DFT results

DFT-r2SCAN predicts that RaMnSbAs in P4/nmm has a ΔH$_f$ of -0.9 eV atom⁻¹.

r²SCAN+U predicts that FePdF$_5$ in C222$_1$ has a ΔH$_f$ of -2.1 eV atom⁻¹.